sodium zinc phosphide (NaZnP) (P4/nmm, no. 129) by a fit to the RPA's screening (on r²SCAN's bands) -> inverse range of the dielectric screening 1.19 Å⁻¹
sodium mercury antimonide (NaHgSb) (Pnma, no. 62) by r²SCAN+rVV10 -> formation energy per atom -0.25 eV atom⁻¹
actinium aluminum oxide (AcAlO3) (Pm-3m, no. 221) by HSE06 hybrid DFT -> cell volume per atom 11.4 Å^3/atom
Ba3GeS4 (R3m, no. 160) by r2SCAN meta-GGA -> formation energy per atom -1.90 eV atom⁻¹